formula & system & functional & rise of the SiF3 (at 17.8 fs) [Å] & rise of the SiF3 (at 37.3 fs) [Å] & rise of the SiF3 (at 59.8 fs) [Å] & rise of the SiF3 (at 89.8 fs) [Å] & rise of the SiF3 (at 131.8 fs) [Å] \\
\hline
dimerized Si$_{0.5}$Ge$_{0.5}$(100) (2×1) precovered with one H per dimer atom and loaded with an additional 2.4 HF per nm² & recoil ejection of SiF3 from the surface, 4.088 eV of recoil energy imparted along the outward normal to the entire SiF$_3$ moiety, attached via 1 Si–Ge bond with its Si lying 1.01 Å beneath the topmost atom, 1.22 nm² simulation cell, 0 K, single run & r2SCAN molecular dynamics & 0.53 & 1.03 & 1.51 & 2.00 & 2.50 \\